BeHgS2 (Cm), +1.5% biaxial strain in the (001) plane by r²SCAN => a 12.62 Å, unit-cell edge length b 3.761 Å, unit-cell parameter c 6.705 Å, ρ 5.783 g/cm3, average nearest-neighbor distance 2.227 Å, minimum distance from Hg to its nearest neighbors 2.521 Å
CaMgAu2 (P4/mmm) by r²SCAN => electronic density of states near the Fermi level (within about 0.2 eV) 0.391 states/eV per atom, average band velocity magnitude at E_F 8.385 10⁵ m/s, intraband plasma frequency ω_p (isotropic average) 7.131 eV, basal-plane Drude plasma energy ħω_p 7.100 eV, intraband plasma energy for polarisation parallel to the c axis 7.192 eV, orientation-averaged ρλ product 10.13 10⁻¹⁶ Ω m²
AsTaO₄ (Cm) by HSE => volume 14.1 A^3/atom
Hf₄AuC₂P (P-6m2) by DFT-LDA => volume 15.1 A^3/atom
WCu₄Al₃ (P4/mmm) by EAM (force field) (remark: without LO-TO splitting) => maximum zone-center phonon frequency (no LO-TO splitting) 276 cm^-1
LiCu₂BiS₄ (I-42m), ε_biax = +0.75% in the (001) plane by r²SCAN => electronic density of states near the Fermi level (within about 0.2 eV) 0.418 states/eV per atom, total energy per atom referenced to zero strain 0.351 meV atom⁻¹, mean in-plane stress σ_∥ (positive = tensile) 0.371 GPa
Li₃Lu₂ScTe₆ (P-31m) by HSE => computed bandgap 1.51 eV
ordered AlP₀.₅As₀.₂₅Sb₀.₂₅ (I-4) by r²SCANh => computed minimum direct band gap 1.969 eV
ZnCoP₂O₇ (P1) by r²SCAN => net magnetic moment μ 0.27 μ_B/atom
Hf₃ZrCN₃ (Pm-3m) by HSE => ΔE_f -1.67 eV atom⁻¹
BP (R-3m) by PBEsol on HSE06 bands+SOC (remark: doubtful) => hole mobility μ_h at room temperature (averaged over directions) 2793 cm²/(V s), μ_h in the basal plane at room temperature 947.4 cm²/(V s), hole mobility along the c axis at room temperature 6484 cm²/(V s) [experiment: BP (F-43m): hole mobility 500 cm²/(V s) (300 K, drift mobility, purest material); BP (adamantine, F-43m): hole mobility 500 cm²/(V s) (300 K, Hall mobility); BP (sphalerite, low-temperature, F-43m): hole mobility 70 cm²/(V s) (298 K)]
Hf₂MnRu (Fm-3m), lattice fixed to that of Ta₂MnRu by GGA-PBEsol => electronic density of states near the Fermi level (within about 0.2 eV) 0.775 states/eV per atom, average band velocity magnitude at E_F 4.051 10⁵ m/s, maximum local spin moment 0.278 Bohr magnetons
YSc₃GaN₅ (R3m) by r²SCAN => CBM effective mass 0.33 m_0
ordered In₀.₂₅Ga₀.₅Al₀.₂₅As (P-42m) by GGA-PBEsol => frequency of the lowest Γ-point optical mode (negative values denote imaginary frequencies) 57.72 cm^-1, lattice thermal conductivity (κ_xx + κ_yy + κ_zz)/3 at room temperature 19.71 W m⁻¹ K⁻¹, lattice thermal conductivity perpendicular to the c axis at room temperature 19.46 W m⁻¹ K⁻¹, lattice thermal conductivity in the c direction at room temperature 20.21 W m⁻¹ K⁻¹, average κ_L at room temperature (isotopically pure) 19.85 W m⁻¹ K⁻¹
Mg₂ZnO₃ (Immm), uniaxial [001] strain of -0.8% by PET-OMat-S (machine-learned potential) => volume 9.8 A^3/atom
In3AlP2Sb2 (Pmm2) by PET-MAD-S 1.6 (machine-learned potential) => frequency of the lowest Γ-point optical mode (negative values denote imaginary frequencies) 37.10 cm^-1, lattice thermal conductivity (κ_xx + κ_yy + κ_zz)/3 at room temperature 10.63 W m⁻¹ K⁻¹, average κ_L at room temperature (isotopically pure) 10.69 W m⁻¹ K⁻¹